Simulation summary

K3Ti2Br9 [P21] was studied in r2SCAN+U+rVV10 shifted to the HSE06 gap, where its calculated absorption edge offset above E$_{g}$ equals 0.07 eV, its photon energy hν at the 10 per micron onset of direct absorption equals 3.88 eV, its α$_{dir}$(589 nm) equals 0.00 per μm and its limiting efficiency of a 0.5-micrometre-thick solar cell based on the direct absorption spectrum equals 5.7 %.
CFeNi$_{2}$Sc [#123] was studied in r²SCAN, where its d$_{NN}$(Fe–C) equals 1.92 angstrom, its d$_{NN}$(Ni–C) equals 1.93 angstrom and its d$_{NN}$(Sc–Ni) equals 2.72 angstrom.
Within r2SCAN+SOC, yttrium diselenide [#14] is found to have a VB spin splitting of 0.00 meV, a linear spin-splitting coefficient for holes of 0.00 eV Å, a spin splitting Δ$_{CB}$ of 0.00 meV and a conduction-band spin-splitting coefficient α of 0.00 eV Å.
Within r²SCAN, CaRh2In2 [P4/mbm] is found to have an E$_{f}$ of -0.52 eV atom⁻¹.
Within r²SCAN, Hg-1223 (Hg-1223) is found to have a hole effective mass in the ab plane of 0.32 m0.
Within r2SCAN+U, Li3Cr2TiO6 [P-1] is found to have an average Bader volume of Li of 2.9 Å3, an average Bader volume of Cr of 7.6 Å3, an average Bader volume of Ti of 7.7 Å3 and an average Bader volume of O of 12.6 Å3.
AgPd$_{6}$Se$_{8}$ [#148] was studied in r²SCAN, where its N(E$_{F}$) equals 0.51 per eV per atom.
Within r²SCAN, MnRu3Si2 [P4/mmm] is found to have a ρλ product along the least favorable axis of 37.6 ×10⁻¹⁶ Ω m².
Ca$_{3}$O$_{6}$RhY [#167] was studied in r²SCAN, where its electron effective mass for density of states calculations equals 15 m0, its 300 K effective density of conduction-band states N$_{C}$ equals 1.4e+21 cm⁻³, its energy of the next conduction band above the lowest one equals 0.00 eV, its effective mass (holes) equals 4.1 m0, its m*$_{DOS}$,h equals 7.9 m0 and its valence-band effective DOS at room temperature equals 5.6e+20 cm⁻³.
Within r2SCAN+rVV10, Cu$_{9}$In$_{11}$Se$_{20}$ [#82] is found to have an average Bader volume of Cu of 15.6 Å3, an average Bader volume of In of 22.1 Å3 and an average Bader volume of Se of 30.8 Å3.
Within r²SCAN, PdPtSn$_{4}$Sr$_{2}$ [#38] is found to have an ε$_{2}$^inter(3 eV) of 14 and an ε$_{2}$^inter(5 eV) of 5.6.
Within r²SCAN, hexagonal terbium trihydride is found to have an orbital-resolved DOS at E$_{F}$ for Tb 5d (eV⁻¹ per Tb atom) of 0.009 and an orbital-resolved DOS at E$_{F}$ for H 1s (eV⁻¹ per H atom) of 0.002.
Within r2SCAN+rVV10, C$_{16}$H$_{10}$Cl$_{2}$N$_{2}$O$_{4}$ [#14] is found to have an E$_{hull}$ of 314 meV per atom, a cohesive energy E$_{c}$ of 5.22 eV atom⁻¹ and a mass density of 1.73 g/cm³.
CoF$_{6}$Mo [#148] was studied in r2SCAN+U, where its E$_{hull}$ equals 0.0 meV per atom and its mass density equals 4.19 g/cm³.
As$_{2}$GaNa$_{3}$ [#72] was studied in r2SCAN+rVV10, where its second-order elastic constant C$_{11}$ equals 16.6 GPa, its second-order elastic constant C$_{12}$ equals 23.0 GPa, its second-order elastic constant C$_{13}$ equals 15.9 GPa, its second-order elastic constant C$_{22}$ equals 49.4 GPa, its second-order elastic constant C$_{23}$ equals 22.7 GPa and its second-order elastic constant C$_{33}$ equals 42.2 GPa.
Within r²SCAN, La$_{2}$NbPt$_{3}$Si$_{4}$ [#115] is found to have a bulk modulus of 145 GPa.
ordered Ba$_{0.5}$Ca$_{0.5}$Zn$_{5}$ [#47] was studied in r²SCAN, where its ε$_{2}$^inter(3 eV) equals 12 and its ε$_{2}$^inter(5 eV) equals 4.2.
Within r2SCAN+U, NiO$_{7}$P$_{2}$ [#2] is found to have a rate of change of the band gap with pressure of -6.8 meV/GPa, a calculated ∂E$_{g}$/∂(ln V) of 0.30 eV, a calculated dE_g^dir/d ln V of 0.53 eV, a logarithmic derivative of the magnetic moment with respect to volume of 0.04 and a bulk modulus of 43.4 GPa.
Fe$_{2}$MnZn$_{6}$ [#12] was studied in r²SCAN, where its electric field gradient V$_{zz}$ at Mn equals -6.32 ×10²¹ V/m², its asymmetry parameter η of the Mn EFG tensor equals 0.33, its Mn quadrupolar coupling constant C$_{Q}$ (absolute value) equals 50.4 MHz, its highest Mn NQR frequency equals 14.8 MHz, its electric field gradient V$_{zz}$ at Fe equals 3.52 ×10²¹ V/m² and its asymmetry parameter η of the Fe EFG tensor equals 0.18.
CoCs$_{2}$Se$_{4}$V [#70] was studied in r2SCAN+rVV10, where its energy separation to the next valence band of the same spin equals 0.00 eV.
Cl$_{2}$F$_{4}$Tl$_{2}$W [#12] was studied in r2SCAN+U, where its energy separation to the next valence band of the same spin equals 0.06 eV.
Within r²SCAN, Ca$_{3}$In$_{3}$Zn$_{2}$ [#63] is found to have a real part of the dielectric constant at a wavelength of 633 nm of -8.5 and an imaginary relative permittivity (2nk) at 633 nm of 18.
Within r²SCAN, CuRh$_{6}$Zn$_{5}$ [#71] is found to have an ε$_{2}$^inter(3 eV) of 12 and an ε$_{2}$^inter(5 eV) of 5.0.
double perovskite Ca$_{2}$MnO$_{6}$W was studied in r2SCAN+U, where its asymptotic Curie temperature equals -45 K.